Calculated properties

DFT (r2SCAN) run on BaAu2Sn (P63/mmc), substitutional indium impurity at the tin site, site fraction 1/8 finished: substitution energy E_sub = -0.1 eV
DFT (PBEsol) run on CoGe2 (I4/mcm), (101)-oriented surface, 9.4-Å-thick slab finished: mean density of states in a window of roughly ±0.2 eV centred on EF = 0.626 states/eV per atom
PET-OMat-S (machine-learned potential) run on Sc8GeAs5 (I-4), neutral As vacancy (site 2 of 2), 28-atom cell, from the pure elements finished: E_f = 3.5 eV
DFT (PBEsol) run on KYRuH6 (F-43m), substitutional strontium impurity at the potassium site, site fraction 1/8 finished: substitution energy E_sub = -1.3 eV
hybrid DFT (HSE06) run on La2SnO5 (Pbam) finished: calculated band gap = 3.9 eV
DFT (r2SCAN) run on fcc Ag, substitutional tungsten, site fraction 1/27 (remark: doubtful) finished: substitution energy E_sub = 4.0 eV
DFT (PBEsol) run on NbRhAs2 (Pnma), (100)-oriented surface, 8.5-Å-thick slab finished: mean density of states in a window of roughly ±0.2 eV centred on EF = 0.694 states/eV per atom
DFT (r2SCAN) run on La3GeN (C2/m), neutral hydrogen interstitial defect, cell size N_atoms = 30 finished: mean density of states in a window of roughly ±0.4 eV centred on EF = 0.651 states/eV per atom
PET-OMat-S (machine-learned potential) run on Zr2PtGa3 (P63/mmc), neutral boron interstitial defect, relative to the pure elements, supercell of 36 atoms finished: E_f = 1.9 eV
DFT (PBEsol) run on BaV3O8 (P21/m) finished: maximum local spin moment = 0.570 μ_B
r²SCAN+D4+SOC run on RbZnInAs2 (C2/m) finished: electron effective mass m* = 0.13 m0
DFT (PBEsol) run on BaTlSb (P63mc) finished: formation energy per atom = -0.7 eV atom⁻¹